Computed values

r²SCAN run on NaNbN₂ (space group R3̄m, rhombohedral) finished: E_rel (chalcopyrite) = 14 meV atom⁻¹
SCAN run on Be₂NH (space group R3̄m, rhombohedral), type: chalcopyrite finished: E_rel (chalcopyrite) = 131 meV atom⁻¹